First-principles data

Ca5SeS4 (space group C2/m) was studied in r2SCAN, where its rms displacement along one axis at 0 K (Ca) equals 0.050 Å, its rms displacement along one axis at 0 K (Se) equals 0.042 Å and its rms displacement along one axis at 0 K (S) equals 0.052 Å.
orthorhombic BaMgP2Sr (space group Cmc2_1) was studied in r2SCAN with spin–orbit coupling, where its undoped Seebeck coefficient (900 K) equals -364 μV/K.